NaCaBiF6 [P3] / r²SCAN / B_0 83 GPa
barium silver telluride BaAg2Te2 [Pnma] / HSE06+D3 / magnetization M 0.00 μB/atom
thallium copper tin telluride Tl2Cu2SnTe4 [Ibam] / r²SCAN / density 6.99 g/cm3 / energy relative to competing phases 48 meV/atom / atomization energy per atom 2.91 eV per atom / density of states at the Fermi energy 0.21 per eV per atom
calcium nickel silicide Ca3Ni4Si4 [Immm], (101)-oriented surface, no spin / PBEsol / work function φ 2.76 eV
Rh-Cu compound Rh5Cu [P-3m1], wavelength: 800, thickness: 10 / r2SCAN, from the optical spectrum / plasma frequency of the Drude term 7.64 eV
Fe-Ir compound Fe5Ir3 [P4/mmm] / r²SCAN / magnetization M 2.31 μB/atom
BiScO4 [I41md] / r²SCAN / magnetization M 0.00 μB/atom
calcium samarium oxyborate [Cm] / r²SCAN / G 42 GPa / modulus of elasticity 111 GPa
Ba3Zn4 [Immm], spin-orbit: if heavy / phonons alone in r2SCAN, at 300 K / intrinsic (phonon-limited) resistivity ρ_e-ph at room temperature (r²SCAN plus SOC correction, if any) 78.16 μΩ cm / electron λ_mfp (300 K, r2SCAN, any SOC correction applied) 3.2 nm
Mo-Ni compound MoNi8 [I4/mmm], (100)-oriented surface, no spin / PBEsol / surface energy σ 2.77 J/m2
gadolinium mercury oxide Gd2HgO4 [C2/m] / HSE06 / calculated smallest valence-to-conduction band separation at the same k-point 3.78 eV / calculated E_gap with SO coupling 3.71 eV
AsTeSe3 [P21/m] / r2SCAN+rVV10 / current spin polarization P (majority minus minority) 0.00 % / √⟨v_F²⟩ 4.89 10⁵ m/s / lowest plasma frequency ω_p along any direction 0.67 eV / ρλ product 57.2 10⁻¹⁶ Ω m² / best-axis ρλ product 38.6 10⁻¹⁶ Ω m² / resistivity–mean free path product along the least favorable axis 566.6 10⁻¹⁶ Ω m²